First-principles data

trigonal Cs₂Pa₆As₉ (P3̄1m), (0001) facet by DFT (PBE) → work function 1.30 eV
cubic VCo₃ (Pm3̄m), (111) facet, no spin by DFT (PBE) → work function 5.08 eV
B2 MgHg, (221) facet by r2SCAN meta-GGA → work function 3.94 eV
tetragonal Mg₃Pd₂Au₂ (I4/mmm), (107) facet by r2SCAN meta-GGA → work function 4.19 eV
orthorhombic BaAuSn (Imm2), (110) facet by r2SCAN meta-GGA → work function 2.54 eV
cubic BaP (Fm3̄m), (210) facet by r2SCAN+rVV10 → work function 3.20 eV
tetragonal DyCoSi₃ (I4mm), (100) facet, no spin by r2SCAN meta-GGA → work function 4.20 eV
hexagonal Cs₂Pt₇ (P6/m), (0001) facet by r2SCAN meta-GGA → work function 1.85 eV
VAs (Cmcm), (011) surface by r2SCAN meta-GGA → work function 4.58 eV
monoclinic Pt₃Zn (P2/m), (101̄) facet by r2SCAN meta-GGA → work function 5.34 eV
tetragonal Ca₂Sc₂Ru₃H₂ (I4/mmm), (001) facet by r2SCAN meta-GGA → work function 2.46 eV
monoclinic HfZr₂ (C2/m), (111) facet by r2SCAN meta-GGA → work function 3.76 eV
orthorhombic HfIrPt (Pnma), (100) facet by r2SCAN meta-GGA → work function 4.18 eV
tetragonal CaRuP (P4/nmm), (001) facet by r2SCAN+rVV10 → work function 3.10 eV
RaBaPd2P2 (P21), (10-1) surface by r2SCAN meta-GGA → work function 1.91 eV
cubic TiFeRuSi (F4̄3m), (110) facet, no spin by r2SCAN meta-GGA → work function 4.38 eV
tetragonal LiCoAs (P4/nmm), (001) facet, no spin by r2SCAN+rVV10 → work function 2.99 eV
tetragonal GaZrSe (P4/nmm), (001) facet by r2SCAN+rVV10 → work function 5.03 eV
rhombohedral Li₂La₃Rh₇ (R3̄m), (011̄8) facet by r2SCAN meta-GGA → work function 3.12 eV
tetragonal Pt₂CuGa (P4/mmm), (102) facet by r2SCAN meta-GGA → work function 5.09 eV
orthorhombic LaPdGe₂ (Cmcm), (001) facet by r2SCAN meta-GGA → work function 3.77 eV
orthorhombic W₅B₂ (Cmmm), (010) facet by r2SCAN meta-GGA → work function 4.78 eV
Heusler LaAu₂In, (111) facet by DFT (PBE) → work function 4.06 eV
monoclinic TaP₂ (C2/m), (201̄) facet by r2SCAN meta-GGA → work function 5.32 eV
rhombohedral LaLuSb₂ (R3̄m), (101̄4) facet by r2SCAN+rVV10 → work function 4.02 eV
Sc2Co (I4/mcm), (100) surface, no spin by DFT (PBE) → work function 2.61 eV
trigonal CuSe (P3̄m1), (0001) facet by DFT (PBE) → work function 5.43 eV
CuAl2-type Ta₂Ni, (211) facet, no spin by r2SCAN meta-GGA → work function 4.45 eV
face-centered cubic Cu, (331) facet by DFT (PBE) → work function 4.44 eV [observed: Cu (Fm-3m): work function = 4.65 eV (clean metal electrode)]
cubic Pt₃Tl (Pm3̄m), (111) facet by r2SCAN+rVV10 → work function 4.79 eV
rhombohedral KZrTe₂ (R3̄m), (0001) facet by r2SCAN+rVV10 → work function 2.05 eV
hexagonal Pt₃P₂ (P6/mmm), (112̄0) facet by r2SCAN meta-GGA → work function 5.33 eV